{"formula": "monoclinic zirconium oxide", "case": "Ta_Zr–Hf_Zr, charge 0, spin 1/2, about C1 symmetry, nucleus: Zr with 7 O at 2.05 to 2.29 Å, 3.44 Å from the atom with the most spin", "xc": "DFT-HSE06", "remark": "hardly checked against measurements for such a metal; the isotropic part lacks core polarization", "⁹¹Zr anisotropic hyperfine coupling constant b (A∥ = a + 2b) [MHz]": 0.66}